First-principles data

We ran RPBE on ScVTa2O8 (Imm2) (remark: doubtful: it includes the strain energy of another functional's geometry) and found that its excess enthalpy over a mechanical mixture of I41md VTaO4 and I41md ScTaO4 is 21.24 meV atom⁻¹.